Compound; Symmetry; Method; Remark; Result
Ta4Ni3; P6/mmm; r²SCAN+rVV10; the magnetic order is undecided; net spin moment 0.00 μ_B/atom
Cs2PbBr6; Fm-3m; DD-RSH-CAM with spin-orbit coupling; -; calculated VBM–CBM gap 2.03 eV